Computed values

copper tantalum telluride CuTa$_{2}$Te$_{4}$ (P2$_{1}$/m), face: (0 0 1); PBEsol; (001) surface energy (lowest-energy termination): 0.17 J/m^2; electron work function ϕ of the (001) facet in its energetically favoured termination: 4.96 eV
titanium zinc nitride Ti$_{2}$ZnN (P6$_{3}$/mmc), face: (0 0 1); r2SCAN; (001) surface energy (lowest-energy termination): 1.53 J/m^2; electron work function ϕ of the (001) facet in its energetically favoured termination: 4.48 eV
yttrium hafnium boride YHf$_{2}$B$_{6}$ (P6/mmm), face: (0 0 1); r2SCAN; (001) surface energy (lowest-energy termination): 1.58 J/m^2; electron work function ϕ of the (001) facet in its energetically favoured termination: 3.96 eV
ZrGe$_{2}$O$_{6}$ (P-31m), face: (0 0 1); r2SCAN; (001) surface energy (lowest-energy termination): 1.48 J/m^2
AlB2-type ScB$_{2}$, face: (0 0 1); r2SCAN; (001) surface energy (lowest-energy termination): 2.58 J/m^2; electron work function ϕ of the (001) facet in its energetically favoured termination: 4.01 eV
chalcopyrite CuGaTe2 (I-42d); r²SCAN+rVV10; (001) surface energy (lowest-energy termination): 0.511 J/m^2
AgZn2GaSe4 (I-42m); r²SCAN+rVV10; (001) surface energy (lowest-energy termination): 0.57 J/m^2
CeRuPN (P4/nmm), face: (0 0 1); r2SCAN; (001) surface energy (lowest-energy termination): 1.08 J/m^2
Ta2V3Si (P63/mmc), face: (0 0 1); r2SCAN; (001) surface energy (lowest-energy termination): 2.35 J/m^2
mercury cadmium selenide HgCd$_{3}$Se$_{4}$ (P-43m); r²SCAN+rVV10; (001) surface energy (lowest-energy termination): 0.277 J/m^2
silver magnesium aluminum selenide AgMg$_{2}$AlSe$_{4}$ (I-42m); r²SCAN+rVV10; (001) surface energy (lowest-energy termination): 0.606 J/m^2
Sr-La-Cu compound SrLa$_{2}$Cu$_{6}$ (P6/mmm), face: (0 0 1); r2SCAN; (001) surface energy (lowest-energy termination): 0.31 J/m^2; electron work function ϕ of the (001) facet in its energetically favoured termination: 2.81 eV
MgHg2ZnTe4 (I-42m), face: (0 0 1); r²SCAN+rVV10; (001) surface energy (lowest-energy termination): 0.27 J/m^2
lanthanum aluminum germanide LaAl$_{2}$Ge$_{2}$ (P-3m1), face: (0 0 1); r²SCAN+rVV10; (001) surface energy (lowest-energy termination): 0.98 J/m^2
Ti-Ta-In compound Ti$_{2}$Ta$_{2}$In (I4/mmm), face: (0 0 1); r2SCAN; (001) surface energy (lowest-energy termination): 1.09 J/m^2; electron work function ϕ of the (001) facet in its energetically favoured termination: 3.88 eV
zinc-blende BePo; r2SCAN; (001) surface energy (lowest-energy termination): 0.354 J/m^2